Calculated properties

At the HSE06 level, DyHoErYO6 (Ibca) (remark: 4f levels left out) shows a theoretical direct band gap of 5.53 eV and a theoretical Eg (with SOC) of 5.49 eV.
At the PBEsol level, BaGa2Si4Te12 (No. 97) shows a formation energy from the elements of -0.3 eV/atom.
At the the study of a defect (r2SCAN+rVV10, against HSE06's band edges) level, C(N) in WSi2N4 (No. 160) shows a defect formation energy at mid-gap under the most favorable growth conditions of 1.13 eV.
At the the study of doping limits (r2SCAN, against HSE06's band edges) level, Al4SiC4 (No. 186) shows an n-type Fermi-level pinning position below the conduction band edge of 0.81 eV and a lower of the two doping limits, each measured into the gap from its band edge of 0.81 eV.
At the HSE06 level, ordered Mg0.5Cd0.5S (No. 122) shows a theoretical direct band gap of 3.25 eV, a theoretical Eg (with SOC) of 3.24 eV, a volumetric mass density of 3.31 g/cm3 and an energy relative to competing phases of 37 meV/atom.
At the r2SCAN level, NiCu4Ge (No. 129) shows an incompressibility of 161 GPa.
At the BEEF-vdW, on RPBE's structures level, Pd2ZnAl(100) surface (No. 139) (slab: large) shows a H adsorption energy (BEEF-vdW) of 0.08 eV, a BEEF-vdW adsorption energy of CO of -0.57 eV and a ΔΔE_ads(H − CO) from DFT with BEEF-vdW of 0.66 eV.
At the r2SCAN+rVV10 level, SrPd(SO3)2 (No. 2) shows a shear modulus G of 18 GPa and an E of 48 GPa.
At the r2SCAN level, Zr2Ti19Al39 (No. 25) shows an incompressibility of 117 GPa.
According to r2SCAN, Ga3BAs4 (No. 31) has a magnetic moment of 0.0 μB/atom.
At the r2SCAN level, MS2-lithium monoboride(0001) surface (No. 194) (slab: large) shows a ΔE_H* (r2SCAN) of 0.16 eV, an E_ads of CH3 (r2SCAN) of 0.89 eV and a r²SCAN adsorption energy difference ΔE_H − ΔE_CH3 of -0.73 eV.
At the rev-vdW-DF2 level, BaSn2As2 (No. 166) shows a magnetic moment of 0.0 μB/atom.
At the r2SCAN level, the (001) surface of Zr2Ni6Rh (C2/m) shows a work function Φ of 4.9 eV.
According to r2SCAN+rVV10, NbReO6 (No. 4) has a formation energy from the elements of -2.1 eV/atom.
According to r2SCAN, KNbO2 (P63/mmc) has a volumetric mass density of 5.34 g/cm3, an energy relative to competing phases of 64 meV/atom and a crystal binding energy relative to isolated atoms of 5.52 eV/atom.
According to r2SCAN+rVV10, LiBN (Immm) has a formation energy from the elements of -0.9 eV/atom.